Simulation summary

Calculations on Mo5W in Cmmm, #65 with r2SCAN yield a lattice parameter a of 3.156 Å, a b of 13.39 Å, a lattice parameter c of 4.457 Å, a mass density of 11.71 g/cc and an average nearest-neighbor distance ⟨dNN⟩ of 2.731 Å.

Calculations on ordered Cd0.6Hg0.4Se0.4Te0.6 in R3m, #160 with r2SCAN yield a lattice parameter a of 4.532 Å, a lattice parameter c of 55.28 Å, a mass density of 6.479 g/cc and an average nearest-neighbor distance ⟨dNN⟩ of 2.741 Å.

With r2SCAN, we obtain for V6WMo in P4/mmm a lattice parameter a of 4.276 Å, a lattice parameter c of 6.053 Å, a mass density of 8.783 g/cc and an average nearest-neighbor distance ⟨dNN⟩ of 2.618 Å.

With r2SCAN, we obtain for ordered In0.5Al0.5P in P-4m2, #115 (+1% biaxial strain in the (001) plane) a lattice parameter a of 4.054 Å, a lattice parameter c of 5.628 Å, a mass density of 3.658 g/cc, an average nearest-neighbor distance ⟨dNN⟩ of 2.433 Å, a smallest first-neighbour distance of indium of 2.543 Å and a longest In–neighbour distance in the first coordination sphere of 2.543 Å.

Calculations on ordered Rb0.5Cs0.5ZnAs in P-3m1, #164 with HSE06 yield a lattice parameter a of 7.401 Å, a b of 4.273 Å, a lattice parameter c of 11.42 Å, a mass density of 4.588 g/cc, an average nearest-neighbor distance ⟨dNN⟩ of 2.901 Å and a mean nearest-neighbour (NN) distance of arsenic for a coordination number of 3 of 2.467 Å.

With r2SCAN, we obtain for Co2NbZr2 in Immm, #71 (+3.6% biaxial strain in the (001) plane) a lattice parameter a of 3.942 Å, a b of 5.535 Å, a lattice parameter c of 8.016 Å, a mass density of 7.467 g/cc, an average nearest-neighbor distance ⟨dNN⟩ of 2.600 Å and a smallest first-neighbour distance of cobalt of 2.454 Å.

Experimentally, unstrained NaF (Fm-3m) has a = 4.634 Å (powder, X-ray diffraction). Experimentally, unstrained NaF (cubic, Fm-3m) has a density of 2.79 g/cm³ (single crystal, 298 K). Calculations on rock-salt sodium fluoride (+3% biaxial strain in the (111) plane) with r2SCAN yield a lattice parameter a of 4.636 Å, a mass density of 2.805 g/cc, an average nearest-neighbor distance ⟨dNN⟩ of 2.318 Å, a smallest first-neighbour distance of fluorine of 2.318 Å, a longest F–neighbour distance in the first coordination sphere of 2.318 Å and a strain along the (111) plane normal of -2.580 %.

With r2SCAN, we obtain for AlBP2 in P3m1, #156 (at 3 GPa) a lattice parameter a of 3.474 Å, a lattice parameter c of 5.950 Å, a mass density of 2.664 g/cc, an average nearest-neighbor distance ⟨dNN⟩ of 2.072 Å, a smallest first-neighbour distance of aluminum of 2.245 Å and a longest Al–neighbour distance in the first coordination sphere of 2.353 Å.

Calculations on Cu4PdNb in F-43m, #216 with r2SCAN yield a lattice parameter a of 6.764 Å, a mass density of 9.735 g/cc and an average nearest-neighbor distance ⟨dNN⟩ of 2.525 Å.

Calculations on Ca3MgO4 in Cmmm (-0.8% uniaxial strain along [001]) with r2SCAN yield a lattice parameter a of 6.612 Å, a b of 9.350 Å, a lattice parameter c of 3.275 Å, a mass density of 3.420 g/cc, an average nearest-neighbor distance ⟨dNN⟩ of 2.297 Å and a smallest first-neighbour distance of calcium of 2.328 Å.

With r2SCAN, we obtain for Sc2CdSiN4 in I-42m, #121 (at 10 GPa) a lattice parameter a of 4.797 Å, a lattice parameter c of 8.625 Å, a mass density of 4.793 g/cc, an average nearest-neighbor distance ⟨dNN⟩ of 1.880 Å and an average distance from the Sc site to its 4 nearest neighbors of 2.058 Å.

With r2SCAN+D3(BJ), we obtain for lead tetrachloride (PbCl4) in C2/c, #15 (at 4.5 GPa) a lattice parameter a of 11.23 Å, a b of 4.943 Å, a lattice parameter c of 9.693 Å, a mass density of 4.793 g/cc, an average nearest-neighbor distance ⟨dNN⟩ of 2.386 Å and a smallest first-neighbour distance of chlorine of 2.386 Å.

With r2SCAN, we obtain for PdTa5 in Cmmm, #65 a lattice parameter a of 4.660 Å, a b of 13.50 Å, a lattice parameter c of 3.316 Å, a mass density of 16.09 g/cc, an average nearest-neighbor distance ⟨dNN⟩ of 2.789 Å and a mean nearest-neighbour (NN) distance of palladium for a coordination number of 14 of 3.012 Å.

Calculations on BaPdCdGa in R3m (+1% uniaxial strain along [0001]) with r2SCAN yield a lattice parameter a of 4.539 Å, a lattice parameter c of 17.91 Å, a mass density of 6.640 g/cc, an average nearest-neighbor distance ⟨dNN⟩ of 2.881 Å, a smallest first-neighbour distance of cadmium of 2.820 Å and a longest Cd–neighbour distance in the first coordination sphere of 2.827 Å.

With r2SCAN+D3(BJ), we obtain for TiSn2S6 in P-31m a lattice parameter a of 6.241 Å, a lattice parameter c of 5.883 Å, a mass density of 3.997 g/cc and an average nearest-neighbor distance ⟨dNN⟩ of 2.487 Å.

Calculations on FeVF6 in R-3, #148 with r2SCAN yield a lattice parameter a of 5.090 Å, a lattice parameter c of 13.43 Å, a mass density of 3.649 g/cc and an average nearest-neighbor distance ⟨dNN⟩ of 1.919 Å.